According to r2SCAN+rVV10, CsCaErCl6 in P312 (remark: 4f levels left out) has an E_above_hull of 34 meV per atom and a mass density of 2.92 g/cm^3. At the r2SCAN shifted to the HSE06 gap level, Cu2CeNa2S4 in No. 12 shows a RI (long-wavelength limit) of 2.61, a high-frequency dielectric constant of 6.80, an optical constant n at 589 nm of 3.08, a static electronic birefringence of 0.505, a birefringence (λ = 589 nm) of 0.894 and an absorption threshold for vertical transitions at α = 1 μm⁻¹ of 1.46 eV. According to r2SCAN, AuPd6Sb2 in No. 12 has a DOS at the Fermi level (SOC included) of 0.43 per eV per atom. At the r2SCAN level, SrScSi4N7 in P63mc shows a band gap pressure coefficient of 26.7 meV/GPa, a calculated dE_g/d ln V of -5.25 eV, a calculated slope of the minimum direct gap vs. ln(V/V0) of -4.99 eV and a K of 197 GPa.